* SrTiO₃ [No. 99]: LAK (remark: doubtful) structural energy difference relative to the Pm-3m form -0.50 meV atom⁻¹